DFT results

According to DFT (r2SCAN), Ru diffusion by exchange with a vacancy in Ti₅Si₃ (P6₃/mcm) (substituting for Ti, as a complex with a vacant Ti site) (remark: this method missed its lab check) has an extrinsic diffusion activation energy (fixed vacancy concentration) of 2.94 eV. At the RPBE on r²SCAN geometries level, Zn diffusion by exchange with a vacancy in ZrN (Fm-3m) (substituting for N, as a complex with a vacant N site) (remark: the same calculation in r2SCAN missed its lab check) shows an extrinsic diffusion activation energy (fixed vacancy concentration) of 2.70 eV. According to PBEsol on r²SCAN geometries, Cu diffusion by exchange with a vacancy in WSi₂ (I4/mmm) (substituting for Si, as a complex with a vacant Si site) (remark: the same calculation in r2SCAN missed its lab check; may not be converged with the cell's size) has an extrinsic diffusion activation energy (fixed vacancy concentration) of 1.09 eV. According to PBEsol on r²SCAN geometries, Zr migration by the vacancy mechanism in CuAl2 (I4/mcm) (on Al's site, paired with a vacancy of Al) (remark: the same calculation in r2SCAN missed its lab check; an upper bound) has an extrinsic diffusion activation energy (fixed vacancy concentration) of 0.65 eV. According to optB86b-vdW on r²SCAN geometries, Co diffusion by exchange with a vacancy in NiAl (Pm-3m) (substituting for Al, as a complex with a vacant Al site) (remark: the same calculation in r2SCAN missed its lab check; an upper bound) has an extrinsic diffusion activation energy (fixed vacancy concentration) of 1.71 eV. At the DFT (r2SCAN) level, Au diffusion by exchange with a vacancy in TiAlN₂ (I4₁/amd) (ordered compound, not a random alloy, X_N–V_N pair (X = migrating atom)) (remark: this method missed its lab check) shows an extrinsic diffusion activation energy (fixed vacancy concentration) of 2.57 eV. According to PBEsol on r²SCAN geometries, Fe diffusion by exchange with a vacancy in RuAl (Pm-3m) (substituting for Al, as a complex with a vacant Al site) (remark: the same calculation in r2SCAN missed its lab check; the vacancy wasn't relaxed in its final electronic state) has an extrinsic diffusion activation energy (fixed vacancy concentration) of 4.03 eV. At the DFT (r2SCAN) level, W diffusion by exchange with a vacancy in Ta₂C (P-3m1) (substituting for Ta, as a complex with a vacant Ta site) (remark: this method missed its lab check) shows an extrinsic diffusion activation energy (fixed vacancy concentration) of 3.67 eV.